First-principles data

formula, system, theory, remark, lower limit on the imaginary-mode frequency νi at the saddle point [cm^-1]
GaN(101̄0) surface with one NH₂ on every surface Ga atom and one H on every surface N atom, "etch step *NH + HBr(g) → Br (held as an anion, near the surface but with no covalent bond to it) + *NH-H (HBr splitting its H-Br bond), simulation box with 0.99 nm² in-plane area", r2SCAN+rVV10, the saddle covers only a later part of the step; the saddle may be that of another motion; so low a frequency is only rough, 78